[r²SCAN] amorphous Ga-Zn-O with Ga:Zn = 5:1, Ga atom (bonded to 5 O; 2.08 Å from the defect) at an O vacancy with one H 3.9 Å away (charge -1; as H on metal; the missing O was bonded to 2 Ga and 2 Zn; the metals nearest to the vacant site are Ga at 1.4 Å, Ga at 1.7 Å, Ga at 2.1 Å, Ga at 3.0 Å and Ga at 3.6 Å) (remark: such values missed their lab check; a learned potential made the glass; metals trap two of the electrons): quadrupole coupling C_Q of ⁷¹Ga = -19.1 MHz, field-gradient asymmetry η = 0.62
[HSE06 on r2SCAN geometries] amorphous In-Ga-Zn-O (In:Ga:Zn = 1:4:1), Ga atom (bonded to 6 O; 3.77 Å from the defect) at interstitial H (charge +1; as a hydroxyl; nearest metals Ga at 2.5 Å, Ga at 2.6 Å, Ga at 2.6 Å, Ga at 3.1 Å and Ga at 3.2 Å) (remark: such values missed their lab check; a learned potential made the glass): quadrupole coupling C_Q of ⁷¹Ga = 21.5 MHz
[HSE06 on r2SCAN geometries] amorphous In-Ga-O with In:Ga = 1:5, Ga atom (bonded to 4 O; 3.15 Å from the defect) at an O vacancy (charge +2; the missing O was bonded to 1 In and 2 Ga; nearest metals Ga at 2.1 Å, Ga at 2.3 Å, In at 2.4 Å, Ga at 3.1 Å and Ga at 3.2 Å) (remark: such values missed their lab check; a learned potential made the glass; includes a lasting rearrangement of the glass): quadrupole coupling C_Q of ⁷¹Ga = 14.5 MHz
[r²SCAN] amorphous In-Ga-Zn-O (In:Ga:Zn = 2:3:1), Ga atom (bonded to 5 O; 3.81 Å from the defect) at interstitial H (charge -1; as a hydroxyl; nearest metals In at 2.6 Å, Ga at 2.8 Å, In at 2.9 Å, Ga at 3.0 Å and In at 3.1 Å) (remark: such values missed their lab check; a learned potential made the glass; metals trap two of the electrons, and in HSE06 such forms are almost never as stable as charge +1; includes a lasting rearrangement of the glass): quadrupole coupling C_Q of ⁷¹Ga = 9.6 MHz, field-gradient asymmetry η = 0.61
[HSE06 on r2SCAN geometries] amorphous Ga-Zn oxide (Ga:Zn = 2:1), Ga atom (bonded to 4 O; 3.83 Å from the defect) at interstitial H (charge -1; as H on metal; nearest metals Ga at 1.5 Å, Ga at 2.5 Å, Ga at 2.8 Å, Ga at 3.0 Å and Ga at 3.1 Å) (remark: such values missed their lab check; a learned potential made the glass; usually not the lowest form at this charge): quadrupole coupling C_Q of ⁷¹Ga = 16.1 MHz
[r²SCAN] amorphous In-Ga-O with In:Ga = 2:1, Ga atom (bonded to 5 O; 3.70 Å from the defect) at interstitial H (charge -1; as a hydroxyl; nearest metals In at 2.1 Å, In at 2.4 Å, In at 2.4 Å, In at 2.7 Å and In at 2.8 Å) (remark: such values missed their lab check; a learned potential made the glass; the structure isn't a minimum in HSE06; it may ionize in a larger cell; metals trap two of the electrons, and in HSE06 such forms are almost never as stable as charge +1): quadrupole coupling C_Q of ⁷¹Ga = -26.7 MHz, field-gradient asymmetry η = 0.47
[r²SCAN] amorphous In-Ga-Zn-O (In:Ga:Zn = 3:2:1), Ga atom (bonded to 5 O; 3.98 Å from the defect) at interstitial H (charge -1; as H on metal; nearest metals In at 1.8 Å, In at 1.9 Å, Ga at 2.9 Å, Ga at 3.0 Å and Ga at 3.1 Å) (remark: such values missed their lab check; a learned potential made the glass; usually not the lowest form at this charge; includes a lasting rearrangement of the glass): quadrupole coupling C_Q of ⁷¹Ga = -16.5 MHz, field-gradient asymmetry η = 0.23
[LAK on r2SCAN geometries] Ga2O3 (amorphous), Ga atom (with a share of the trapped electrons; neighbours O at 1.89, 1.90 and 1.91 Å; nearest metal Ga at 2.43 Å; 1.56 Å from the defect) at an O vacancy (charge 0; the missing O was bonded to 3 Ga; nearest metals Ga at 1.4 Å, Ga at 1.6 Å, Ga at 2.3 Å, Ga at 3.1 Å and Ga at 3.6 Å) (remark: such values missed their lab check; a learned potential made the glass): quadrupole coupling C_Q of ⁷¹Ga = 28.9 MHz, field-gradient asymmetry η = 0.67
[LAK on r2SCAN geometries] amorphous Ga-Zn-O with Ga:Zn = 1:1, Ga atom (bonded to 4 O; 3.15 Å from the defect) at an O vacancy (charge +2; the missing O was bonded to 1 Ga and 2 Zn; nearest metals Ga at 2.3 Å, Zn at 2.4 Å, Zn at 2.9 Å, Ga at 2.9 Å and Ga at 3.1 Å) (remark: such values missed their lab check; a learned potential made the glass): quadrupole coupling C_Q of ⁷¹Ga = 7.6 MHz
[LAK on r2SCAN geometries] amorphous In-Ga oxide (In:Ga = 1:2), Ga atom (bonded to 5 O; to 4 O without the defect; 2.19 Å from the defect) at an O vacancy (charge +2; the missing O was bonded to 3 Ga; nearest metals Ga at 2.2 Å, Ga at 2.6 Å, Ga at 2.6 Å, Ga at 3.1 Å and Ga at 3.2 Å) (remark: such values missed their lab check; a learned potential made the glass; includes a lasting rearrangement of the glass; the sign means little, as η is near 1): quadrupole coupling C_Q of ⁷¹Ga = -20.1 MHz
[HSE06 on r2SCAN geometries] amorphous In-Ga-Zn-O (In:Ga:Zn = 1:1:2), Ga atom (bonded to 4 O; 3.24 Å from the defect) at an O vacancy holding one H (charge +1; as H on metal; the missing O was bonded to 1 Ga and 2 Zn; nearest metals Ga at 1.9 Å, Zn at 1.9 Å, Zn at 2.5 Å, Ga at 3.3 Å and Zn at 3.4 Å) (remark: such values missed their lab check; a learned potential made the glass): quadrupole coupling C_Q of ⁷¹Ga = -5.0 MHz
[HSE06 on r2SCAN geometries] amorphous Ga-Zn-O with Ga:Zn = 1:2, Ga atom (bonded to 5 O; to 4 O without the defect; 3.58 Å from the defect) at an O vacancy (charge +2; the missing O was bonded to 1 Ga and 2 Zn; nearest metals Zn at 1.7 Å, Ga at 2.6 Å, Zn at 3.1 Å, Zn at 3.2 Å and Ga at 3.3 Å) (remark: such values missed their lab check; a learned potential made the glass; the sign means little, as η is near 1): quadrupole coupling C_Q of ⁷¹Ga = 23.7 MHz
[r²SCAN] InGaZnO4 (amorphous), Ga atom (bonded to 3 O and 1 H; to 4 O without the defect; 1.44 Å from the defect) at an O vacancy with one H 2.4 Å away (charge -1; as H on metal; the missing O was bonded to 3 In and 1 Ga; the metals nearest to the vacant site are Ga at 1.4 Å, In at 1.9 Å, In at 2.1 Å, In at 2.5 Å and Ga at 3.4 Å) (remark: such values missed their lab check; a learned potential made the glass; it may ionize in a larger cell; metals trap two of the electrons, and in HSE06 such forms are almost never as stable as charge +1): quadrupole coupling C_Q of ⁷¹Ga = 8.4 MHz, field-gradient asymmetry η = 0.85
[HSE06 on r2SCAN geometries] amorphous In-Ga-Zn-O (In:Ga:Zn = 1:2:1), Ga atom (bonded to 4 O; 3.77 Å from the defect) at interstitial H (charge +1; as a hydroxyl; nearest metals In at 2.6 Å, Zn at 2.7 Å, In at 2.8 Å, Zn at 2.9 Å and In at 3.0 Å) (remark: such values missed their lab check; a learned potential made the glass): quadrupole coupling C_Q of ⁷¹Ga = 22.8 MHz